Calculations on rhombohedral InGaPAs (R3m, No. 160) (-2% biaxial strain parallel to (0001)) with PBE yield an E_strain of 8.907 meV atom⁻¹ and a half-trace of the in-plane stress tensor (compression negative) of -2.875 GPa.
Calculations on trigonal Cu₂GaAlO₄ (P3̄m1, No. 164) (+1% biaxial strain parallel to (0001)) with r2SCAN yield an E_strain of 2.133 meV atom⁻¹ and a half-trace of the in-plane stress tensor (compression negative) of 3.236 GPa.
With PBEsol, we obtain for ZrO2 (P42/nmc) (-0.8% uniaxial strain along [100]) an E_strain of 0.584 meV atom⁻¹ and a uniaxial stress σ (positive in tension) of -1.918 GPa.
Calculations on hexagonal GaI₃O₉ (P6₃, No. 173) (+1.2% biaxial strain parallel to (0001)) with CHGNet 0.3.0 (machine-learned potential) yield an E_strain of 0.722 meV atom⁻¹ and a half-trace of the in-plane stress tensor (compression negative) of 0.646 GPa.
With HSE06, we obtain for tetragonal Pb₃SnSe₄ (P4/mmm, No. 123) (uniaxial [110] strain of +2.4%, laterally clamped) (remark: doubtful: it includes the strain energy of another functional's geometry) an E_strain of 10.17 meV atom⁻¹.
With PBE, we obtain for TaAl (P4/mmm) (+1% uniaxial strain along [001]) an E_strain of 0.907 meV atom⁻¹ and a uniaxial stress σ (positive in tension) of 1.823 GPa.
Calculations on orthorhombic In₅P₂Sb₃ (Imm2, No. 44) (uniaxial [010] strain of +1%) with r2SCAN yield an E_strain of 0.682 meV atom⁻¹ and a uniaxial stress σ (positive in tension) of 0.693 GPa.
Calculations on TiCu (P4/nmm) (-4.5% biaxial strain in the (001) plane, other dimensions held) with PET-MAD-S 1.6 (machine-learned potential) yield an E_strain of 55.16 meV atom⁻¹ and a half-trace of the in-plane stress tensor (compression negative) of -15.35 GPa.
With PET-OMat-S (machine-learned potential), we obtain for rhombohedral Pb₃Ge₂Te₅ (R3̄m, No. 166) (-2% biaxial strain parallel to (101̄0)) an E_strain of 5.473 meV atom⁻¹ and a half-trace of the in-plane stress tensor (compression negative) of -1.360 GPa.
Calculations on monoclinic MgZnW₂O₈ (P2, No. 3) (uniaxial [001] strain of +2.4%, laterally clamped) with PBEsol yield an E_strain of 4.952 meV atom⁻¹ and a uniaxial stress σ (positive in tension) of 6.402 GPa.
With GFN1-xTB (tight binding), we obtain for orthorhombic Sn₂Si (Imma, No. 74) (uniaxial [010] strain of +1%, laterally clamped) an E_strain of 0.879 meV atom⁻¹ and a uniaxial stress σ (positive in tension) of 0.988 GPa.
With PBE+D3, we obtain for anatase-type tin dioxide (I4₁/amd, No. 141) (uniaxial [001] strain of +3%, laterally clamped) an E_strain of 6.920 meV atom⁻¹ and a uniaxial stress σ (positive in tension) of 5.485 GPa.